DFT results

Crystal & Symmetry & Case & Functional & Result \\
\hline
Hf$_2$AlTiC$_4$ & Pmmm & neutral Hf vacancy, calculated in a cell of 32 atoms & LDA & density of states within about 0.4 eV of the Fermi level 0.348 states/eV per atom \\
C54 titanium digermanide & - & (100)-oriented surface, 5.0-Å-thick slab & PBEsol & work function 4.03 eV \\
HfSi$_2$N$_4$ & R3m & - & PBEsol & volume 10.2 Å³ per atom \\
L12 PdCu$_3$ & Pm-3m & (111)-oriented surface, 4.3-Å-thick slab & PBE & work function 4.94 eV \\